DFT results

Mn-Fe-Co-Ni compound MnFeCoNi in R3m, +1.5% (0001) biaxial strain / r²SCAN / net spin moment 2.09 μB/atom; vs experiment: unstrained MnFeCoNi (fcc, Fm-3m): saturation moment per atom 0.19 μB (as-cast, not at 0 K)
barium scandium silver oxide (Ba2ScAgO4) in P4/mmm / r²SCAN / calculated bandgap energy 2.31 eV
calcium lanthanum rhodium oxide (CaLa2RhO6) in R-3, -1.5% (0001) biaxial strain / GGA-PBEsol / calculated bandgap energy 0.00 eV
brownmillerite In2O5Sr2 in Ima2, uniaxially strained by -1.5% along [010] / r²SCAN / strain energy 1.477 meV atom⁻¹ / longitudinal stress in uniaxial tension (+) or compression (−) -1.883 GPa
Al5Sb3Se3 in Pmm2, uniaxially strained by +2.4% along [010] / HLE17 / calculated bandgap energy 1.40 eV
Pt3Se6Te2V in P3m1, uniaxially strained by -1% along [11-20] / r2SCAN+D3(BJ) / volume 21.7 Å³/atom
C2H12Ga2N2 in P21/c, at 4 GPa / vdW-DF-C09 (remark: doubtful) / hole effective mass (harmonic mean over directions) 1.666 m₀
hafnium cobalt carbide (Hf2Co6C) in Fm-3m / PBEsol+SOC / net spin moment 0.20 μB/atom
C5MoSi4 in R3m, -1% (0001) biaxial strain / LDA / calculated bandgap energy 0.00 eV
chromium platinum nickel phosphide (CrPt4NiP) in P4/mmm / GGA-PBEsol / net spin moment 0.44 μB/atom
C6H12Se2 in P-1 / LDA / calculated bandgap energy 1.66 eV
Lu4GeAsSe2 in P2/m / GGA-PBEsol / volume 22.2 Å³/atom